First-principles data

Compound	Symmetry	Case	Method	Result
monoclinic Ga3AlSbPAs2	Pm, #6	+1.5% equibiaxial strain in (001)	GGA-PBEsol	theoretical bandgap 0.31 eV
orthorhombic Mn3Ni2AgP3	Amm2, #38	+0.8% equibiaxial strain in (001)	MACE-MPA-0 (machine-learned potential)	mean atomic volume 13.0 Å3/atom
rhombohedral Eu2Fe12Co5	R-3m, #166	-	PBE+U	net spin moment 1.27 μ_B/atom
cubic perovskite YAlO3	-	-	r²SCAN+rVV10	hole effective mass (harmonic mean over directions) 0.750 mₑ; G_Hill 157.8 GPa; Young's modulus E in the Hill approximation 383.9 GPa; elastic constant C11 418.7 GPa; elastic constant C12 129.3 GPa